{"formula": "triclinic YBi7Ti6O24", "sg": "P1", "xc": "r2SCAN", "elastic constant C24 [GPa]": 7.0, "elastic constant C25 [GPa]": 0.9, "elastic constant C26 [GPa]": -4.2, "elastic constant C34 [GPa]": 8.3, "elastic constant C35 [GPa]": 1.5, "elastic constant C36 [GPa]": -2.0}
{"formula": "ScHf2NbCo8", "sg": "R3m", "xc": "r2SCAN", "elastic constant C11 [GPa]": 292, "elastic constant C12 [GPa]": 125, "elastic constant C13 [GPa]": 112, "elastic constant C33 [GPa]": 314, "elastic constant C44 [GPa]": 73.9, "elastic constant C14 [GPa]": -19.2}
{"formula": "CaLaCo2", "sg": "Amm2", "xc": "r2SCAN", "elastic constant C11 [GPa]": 80.7, "elastic constant C12 [GPa]": 27.0, "elastic constant C13 [GPa]": 23.4, "elastic constant C22 [GPa]": 76.5, "elastic constant C23 [GPa]": 30.8, "elastic constant C33 [GPa]": 39.6}
{"formula": "rhombohedral Y2BiTe", "sg": "R-3m", "xc": "r²SCAN+rVV10", "elastic constant C11 [GPa]": 110, "elastic constant C12 [GPa]": 32.5, "elastic constant C13 [GPa]": 48.6, "elastic constant C33 [GPa]": 92.4, "elastic constant C44 [GPa]": 54.8, "elastic constant C14 [GPa]": 23.0}
{"formula": "triclinic Ni5Cu3Zn3", "sg": "P1", "xc": "r2SCAN", "elastic constant C45 [GPa]": -9.7, "elastic constant C46 [GPa]": -14.4, "elastic constant C56 [GPa]": -10.2}
{"formula": "rhombohedral Rb2Cd(SeO3)2", "sg": "R-3m", "xc": "r2SCAN", "elastic constant C11 [GPa]": 104, "elastic constant C12 [GPa]": 43.4, "elastic constant C13 [GPa]": 24.6, "elastic constant C33 [GPa]": 66.7, "elastic constant C44 [GPa]": 14.6, "elastic constant C14 [GPa]": -2.6}
{"formula": "Y3IrO6", "sg": "R-3", "xc": "r2SCAN", "elastic constant C11 [GPa]": 286, "elastic constant C12 [GPa]": 141, "elastic constant C13 [GPa]": 127, "elastic constant C33 [GPa]": 85.8, "elastic constant C44 [GPa]": 62.1, "elastic constant C14 [GPa]": 0.9}
{"formula": "monoclinic ScV3O9", "sg": "C2/c", "xc": "r2SCAN", "elastic constant C11 [GPa]": 55.3, "elastic constant C12 [GPa]": 22.7, "elastic constant C13 [GPa]": 11.0, "elastic constant C22 [GPa]": 80.2, "elastic constant C23 [GPa]": 29.3, "elastic constant C33 [GPa]": 57.8}